Simulation summary

GaP (gallium monophosphide) (space group F4̄3m), Ca substituting for Ga at the (111) coherent twin boundary, a rotation twin, charge -1, relative to its site in the bulk on the polar fault's lower-energy side by r²SCAN (VASP) (remark: not checked against measurements; uncertain by about 0.005 eV from the potential step across the fault) => site energy (1.2 Å from the fault's middle towards the anion face, in hexagonal stacking) -0.058 eV, site energy (2.0 Å from the fault's middle towards the cation face, in cubic stacking) -0.126 eV, site energy (4.3 Å from the fault's middle towards the anion face, in cubic stacking) 0.016 eV, site energy (5.1 Å from the fault's middle towards the cation face, in cubic stacking) 0.005 eV, site energy (7.5 Å from the fault's middle towards the anion face, in cubic stacking) 0.004 eV
Ge (germanium) (space group Fd3̄m), interstitial iron atom at an extrinsic-type stacking fault lying in the (111) plane, charge 0, relative to its lowest site in the bulk by HSE06 on r²SCAN geometries (VASP) (remark: not checked against measurements; the reference site may not be converged) => site energy (0.5 Å from the fault's middle, beside 4 Ge) -0.018 eV, site energy (3.3 Å from the fault's middle, beside 6 Ge) -0.040 eV